DFT results

bare Mo(110), O atom (bonded to C, and to 2 Mo of the surface; one of 2 alike) of intact adsorbed Mo(CO)6, coverage 0.89 per nm² / RPBE ΔSCF on r²SCAN+rVV10 geometries (remark: not checked against measurements; partly dissociated, with a bond stretched by over 18%) / core-level O 1s binding-energy shift (relative to O bonded to C in gaseous hexacarbonylmolybdenum, after adding the adsorbate-free surface's work function): -3.93 eV